r2SCAN meta-GGA predicts that Si on Zn's site with added H near the interface of amorphous Al2O3 on ZnO(11-20) (2.4 angstroms inside the ZnO from interface 1) (remark: one site in one model; shallow levels aren't counted) has a charge state with the lowest formation energy at every Fermi level in the ZnO gap of 3 e.